Calculated properties

| Formula | Symmetry | System | Method | Remark | Result |
|---|---|---|---|---|---|
| the reaction Ru(MeCp)2* → Ru(cyclo[C(CH2)CHCHCHCH])(MeCp)* + H* on Ru(0001) precovered with 7.5 NH per nm² | - | 1.59 nm² cell | rev-vdW-DF2 | this method missed its lab check on clean surfaces' barriers; the layer has a lower arrangement that the search missed; it binds differently on the clean surface | ΔE$_{TS}$ relative to the clean surface (gas-phase reference for both) 0.90 eV |
| bare Al(111) | - | F atom (in F4Mo; bonded to Mo, and to Al of the surface; one of 3 alike) of reacted MoF6 (split into F4Mo (on Al) and 2 × F (on Al)), coverage 0.91 per nm² | PBEsol ΔSCF on r2SCAN+rVV10 geometries | not checked against measurements; other products may be lower | F 1s binding energy shift relative to F bonded to Mo in gas-phase MoF$_6$ (work function of the adsorbate-free surface added) -3.83 eV |
| dissociation of adsorbed SiH$_3$N(CH$_3$)$_2$ into adsorbed SiH$_2$N(CH$_3$)$_2$ and H on the I-covered, Si-terminated Mo$_3$Si(110) surface (5.9 I nm⁻²) | - | 1.35 nm² cell | r2SCAN+rVV10//rev-vdW-DF2 | the same calculation in rev-vdW-DF2 missed its lab check on clean surfaces' barriers; the layer rearranges into a higher form than its reference, and a lower one may exist; getting through the layer probably has a higher barrier; it binds differently on the clean surface | ΔE$_{TS}$ relative to the clean surface (gas-phase reference for both) 2.81 eV |
| (101) surface of α-cristobalite SiO$_2$ with 4.9 Q³ silanols/nm² | - | band of the O-H stretch of OH bonded to Hf (the 2nd highest in wavenumber of 3 such; one mode per cell) at the reacting site before the step Hf-O-H* + GaMe3 → Hf-O-GaMe2* + CH4 (earlier: HfCl4 binds at O-H and loses Cl as HCl, then H2O replaces the grafted group's Cl with OH, releasing HCl (three times)), 1.6 nm² cell | rev-vdW-DF2 | - | ⟨d⟩ of the stretching bonds 0.969 Å |
| the gas-phase protolysis ZrF4 + (CH3)3CNH2 → Zr((CH3)3CNH)F3 + HF | - | - | collision-limit rate theory on CCSD(T)//ωB97X-D3(BJ) | the same calculation in ωB97M-V missed its lab check on rates; no saddle was found, and the real rate may be far lower | upper bound on log10(k$_∞$/cm³ molecule⁻¹ s⁻¹) at 100 °C -22.6; upper bound on log10(k$_∞$/cm³ molecule⁻¹ s⁻¹) at 200 °C -20.0; upper bound on log10(k$_∞$/cm³ molecule⁻¹ s⁻¹) at 300 °C -18.3; upper bound on log10(k$_∞$/cm³ molecule⁻¹ s⁻¹) at 400 °C -17.1 |
| zircon-type HfSiO$_4$ | - | (B$_{\mathrm{Si}}$–N$_{\mathrm{O}}$) defect complex, charge -1, spin 1/2, about Cs symmetry | DD-PBE0 on HSE06 geometries | - | integrated spin density summed over all B sites 0.00 electrons; integrated spin density summed over all Hf sites 0.00 electrons; integrated spin density summed over all N sites 0.88 electrons; integrated spin density summed over all O sites 0.12 electrons; integrated spin density summed over all Si sites 0.00 electrons |
| glassy In$_2$O$_3$ | - | In atom (neighbours O at 2.01, 2.10, 2.15, 2.22 and 2.51 Å; nearest metal In at 3.15 Å; 2.44 Å from the defect) at an O vacancy (charge +2; the missing O was bonded to 3 In; nearest metals In at 2.1 Å, In at 2.2 Å, In at 2.4 Å, In at 2.8 Å and In at 3.3 Å) | LAK on r2SCAN geometries | such values missed their lab check, which had only other elements; a learned potential made the glass | nuclear quadrupole interaction constant C_Q(¹¹⁵In) -338 MHz; quadrupolar asymmetry 0.69 |
| wurtzite AlN | P6$_3$mc | (Ca$_{\mathrm{Al}}$–Ca$_{\mathrm{Al}}$) defect complex, charge +1, spin 3/2, about C1 symmetry, nucleus: Al with 4 N at 1.85 to 1.90 Å, 3.54 Å from the atom with the most spin | DFT-HSE06 | the ground state is unsure | atomic spin population (Voronoi partitioning) -0.006 electrons; local s-channel spin population (PAW-sphere projection) -0.003 electrons; net p-electron spin within the atom's projector augmented-wave sphere -0.006 electrons; d-orbital spin population in the atom's PAW sphere 0.003 electrons |
| RhAl | Pm-3m | In diffusion via vacancies, on Al's site, paired with a vacancy of Al, rich limits set by the pure elements or spontaneous vacancies, ignoring other compounds | PBEsol on r2SCAN geometries | the same calculation in r2SCAN missed its lab check; diffusion in real samples may be far faster | E$_a$ for diffusion, equilibrium c$_v$, Rh-rich 2.07 eV; E$_a$ for diffusion, equilibrium c$_v$, Al-rich 4.00 eV |
| amorphous multicomponent oxide with In, Ga and Zn cations in a mole ratio of 2:1:1 | - | O atom (neighbours In at 2.01 Å (which has 5 O), In at 2.12 Å (4 O), In at 2.15 Å (6 O); 3.02 Å from the defect) at an O vacancy (charge 0; the missing O was bonded to 3 In and 1 Ga; nearest metals In at 1.8 Å, Ga at 1.9 Å, In at 2.6 Å, In at 3.4 Å and In at 3.6 Å) | r2SCAN with a full core hole | such values missed their lab check; a learned potential made the glass | O K-edge XANES onset shift (same atom, with defect minus without) -0.71 eV; O K-edge XAS centroid shift vs. the same atom in the defect-free structure 0.04 eV |
| bare (10-10) face of GaN | - | Mg atom (bonded to 4 C, and to 2 N of the surface) of intact adsorbed MgCp2, coverage 1.01 per nm² | r2SCAN ΔSCF on r2SCAN+rVV10 geometries | its lab check passed, but had no case like this; partly dissociated, with a bond stretched by over 18%; its calibration, in a metal, may not carry over | BE(Mg 2p3/2) relative to E$_{vac}$ of the surface prior to adsorption (single-line experimental calibration) 55.88 eV |
| hydroxylated β-Ga$_2$O$_3$(010) with 5.8 terminal and 5.8 bridging OH/nm² | - | reaction O-GaEt2* + N2O → O-GaEt(OEt)* + N2 (oxidant's insertion; following O-H* + GaEt3 → O-GaEt2* + C2H6; the grafted Ga is bonded to one O and one OH of the surface), 1.37 nm² cell | r2SCAN+rVV10 | - | transition-state interatomic distance of the Ga–O bond made in the reaction 2.02 Å; transition-state interatomic distance of the C–O bond made in the reaction 2.34 Å; TS bond length of the Ga–C bond that is cleaved 2.23 Å; TS bond length of the O–N bond that is cleaved 1.44 Å; minimum possible magnitude of the imaginary frequency at the saddle point 716 1/cm |